Computed values

Crystal, Case, Functional, Remark, Initial-state Ga 1s binding-energy shift (relative to its element's mean in the defect-free film) [eV], Initial-state Ga 1s binding-energy shift (relative to the same atom without the defect) [eV]
amorphous InGaZnO₄ generated with a cooling rate of 3 K/ps, "Ga atom (bonded to 4 O; 3.42 Å from the defect) at an O vacancy holding two H (charge 0; as two H on metals; the missing O was bonded to 2 In and 1 Ga; nearest metals Ga at 1.9 Å, In at 2.0 Å, In at 2.5 Å, Zn at 3.1 Å and Ga at 3.4 Å)", r2SCAN, not checked against measurements; a learned potential made the glass; with the core hole its sign may differ, 0.15, 0.09
"amorphous mixed oxide of indium, gallium and zinc in the atomic proportions 1:2:1", "Ga atom (bonded to 4 O; 3.94 Å from the defect) at interstitial H (charge -1; as H on metal; nearest metals Zn at 1.7 Å, In at 2.0 Å, In at 2.6 Å, Zn at 3.0 Å and Ga at 3.1 Å)", r2SCAN, "not checked against measurements; a learned potential made the glass; usually not the lowest form at this charge; without the cell's charged background, about 0.2 eV higher per unit of positive charge; with the core hole its sign may differ", -0.16, -0.06
Ga₂O₃ in the amorphous phase, "Ga atom (neighbours O at 1.84, 1.85, 1.85 and 1.90 Å; nearest metal Ga at 2.82 Å; 2.01 Å from the defect) at an O vacancy (charge +2; the missing O was bonded to 3 Ga; nearest metals Ga at 2.0 Å, Ga at 2.1 Å, Ga at 2.7 Å, Ga at 3.0 Å and Ga at 3.0 Å)", r2SCAN, "not checked against measurements; a learned potential made the glass; without the cell's charged background, about 0.2 eV higher per unit of positive charge; with the core hole its sign may differ", 0.18, 0.64
"amorphous mixed oxide of indium, gallium and zinc in the atomic proportions 2:1:2", "Ga atom (bonded to 5 O; 2.96 Å from the defect) at interstitial H (charge -1; as H on metal; nearest metals In at 1.8 Å, In at 2.0 Å, In at 3.0 Å, Ga at 3.0 Å and Zn at 3.2 Å)", r2SCAN, "not checked against measurements; a learned potential made the glass; usually not the lowest form at this charge; without the cell's charged background, about 0.2 eV higher per unit of positive charge; with the core hole its sign may differ", -0.07, -0.03
amorphous In-Ga oxide (In:Ga = 1:2), "Ga atom (bonded to 5 O; 2.93 Å from the defect) at interstitial H (charge -1; as a hydroxyl; nearest metals Ga at 2.5 Å, In at 2.6 Å, Ga at 2.6 Å, In at 2.8 Å and Ga at 2.9 Å)", r2SCAN, "not checked against measurements; a learned potential made the glass; metals trap two of the electrons, and in HSE06 such forms are almost never as stable as charge +1; includes a lasting rearrangement of the glass; without the cell's charged background, about 0.2 eV higher per unit of positive charge; with the core hole its sign may differ", 0.13, 0.27
"amorphous mixed oxide of indium, gallium and zinc in the atomic proportions 1:3:2", "Ga atom (bonded to 4 O; 2.73 Å from the defect) at interstitial H (charge +1; as a hydroxyl; nearest metals Ga at 2.4 Å, Ga at 2.5 Å, Ga at 2.5 Å, Ga at 2.7 Å and In at 3.2 Å)", r2SCAN, "not checked against measurements; a learned potential made the glass; without the cell's charged background, about 0.2 eV higher per unit of positive charge; with the core hole its sign may differ", 0.12, 0.11
amorphous indium gallium oxide with an atomic In:Ga ratio of 3:1, "Ga atom (bonded to 5 O; to 4 O without the defect; 3.01 Å from the defect) at interstitial H (charge -1; as a hydroxyl; nearest metals Ga at 2.5 Å, In at 2.6 Å, In at 2.9 Å, Ga at 3.0 Å and In at 3.1 Å)", r2SCAN, "not checked against measurements; a learned potential made the glass; metals trap two of the electrons, and in HSE06 such forms are almost never as stable as charge +1; without the cell's charged background, about 0.2 eV higher per unit of positive charge; with the core hole its sign may differ", -0.12, -0.06